First-principles data

At the DD-r²SCAN + one-dimensional multiphonon theory with HSE06 coupling level, N on O's site next to interstitial H in monoclinic HfO2 [P21/c] (on the O site with 3 Hf neighbours at a mean 2.08 Å, net spin 0 μB at charge +2 and 1 μB at charge +1) (remark: a lower electronic state was found; one charge is never the lowest (negative U); the carrier changes its orbital on the way; one vibration describes it poorly; the host also self-traps holes; such values missed their lab check badly, and real capture can be far faster) shows a hole-capture cross section of the +1 charge state at room temperature, direct multiphonon process of 1.3e-20 cm².